Calculated properties

Q: What does AM05 give for AuTe2Ti6 (P-62m, No. 189)?
A: The mean atomic volume is 17.8 A^3/atom.